CdLa₂Pd₂ (P4/mbm, tetragonal), (101) facet, slab thickness = 7.0 Å by r2SCAN+rVV10 -> work function φ 3.0 eV
CuGaI4 (C2/m), sheet, 1 layer by DFT (LDA) -> work function φ 4.9 eV